[r²SCAN+rVV10] monoclinic C14H16MnN2O6 (P2_1/c): avg. Bader charge (N) = -1.36 e, avg. Bader charge (H) = 0.22 e, avg. Bader charge (Mn) = 1.57 e, avg. Bader charge (C) = 0.39 e, avg. Bader charge (O) = -1.29 e
[DFT (r2SCAN)] Sc6Ge5 (Ibam): worst-axis resistivity scaling figure of merit ρ0 × λ = 44.0 ×10⁻¹⁶ Ω m²
[DFT (r2SCAN)] paradamite (Zn2(AsO4)(OH)): bulk/shear modulus ratio = 2.13, longitudinal wave velocity = 4.90 km/s, transverse speed of sound = 2.63 km/s, average speed of sound = 2.94 km/s, θD = 387 K, minimum lattice thermal conductivity = 1.1 W/m·K
[DFT (r2SCAN)] Y6ScZn2 (C2/m): magnetic polarization J = 0.036 T, spin polarization of the density of states at the Fermi level = 16 %
[DFT (r2SCAN)] tetragonal Ba2MgPt4Zn3 (P-4m2): worst-axis resistivity scaling figure of merit ρ0 × λ = 32.7 ×10⁻¹⁶ Ω m²
[DFT (r2SCAN)] CrN (Pmmn): 3d-projected local density of states at the Fermi level per eV per chromium atom = 0.59, 2p-projected local density of states at the Fermi level per eV per nitrogen atom = 0.13
[r²SCAN+rVV10] hexagonal BaPdBi (P-6m2) (remark: metallic, and in good metals electrons carry most of the heat): bulk/shear modulus ratio = 2.95, longitudinal wave velocity = 3.03 km/s, transverse speed of sound = 1.47 km/s, average speed of sound = 1.65 km/s, θD = 156 K, minimum lattice thermal conductivity = 0.34 W/m·K
[DFT (r2SCAN)] tetragonal ordered Mg0.25Zn0.75Se (I-42m): avg. Bader charge (Mg) = 1.64 e, avg. Bader charge (Zn) = 0.84 e, avg. Bader charge (Se) = -1.04 e